DFT results

ZnTe (110)/CsS (101) interface, lattice match 2
functional: r2SCAN+rVV10
W_sep: 0.144 J m⁻²
shortest interatomic distance across the interface: 3.85 Å
interface dipole Δ: 0.870 eV

In2Se3-oct/GaSe van der Waals heterostructure
functional: r2SCAN+rVV10 with HSE06 band edges
remark: this method failed a lab check: barrier for holes
valence band step from In₂Se₃-oct to GaSe: 0.440 eV

BaCu₂O₂ (001) on a GaP (110) substrate
functional: r2SCAN+rVV10 with HSE06 band edges
valence band step from GaP to BaCu₂O₂: 0.0960 eV
conduction band step from GaP to BaCu₂O₂: 0.468 eV

SnO₂ (101) with a Bi₃Se₄ (0001) overlayer
functional: r2SCAN+rVV10 with HSE06 band edges
remark: this method failed a lab check: a barrier's change between two metals on one substrate
Schottky barrier height for electrons: -0.0415 eV
Schottky barrier height for holes: 2.89 eV

Ga on Ge(110)
functional: r²SCAN
interface energy E_int: 0.569 J m⁻²

Fe₂O₃ (10-11) on a SnO₂ (100) substrate
functional: r2SCAN+rVV10 with HSE06 band edges
valence band step from SnO₂ to Fe₂O₃: 1.57 eV
conduction band step from SnO₂ to Fe₂O₃: 2.16 eV

Zn₂SiO₄ (space group Fd-3m)
functional: TASK
computed direct–fundamental bandgap difference (TASK): 0.00 eV

Fm-3m Pd(100) on Cm AlGa3N4(010) [wurtzite (11-20)]
functional: r2SCAN+rVV10
shortest interatomic distance across the interface: 2.08 Å
interface dipole Δ: 0.312 eV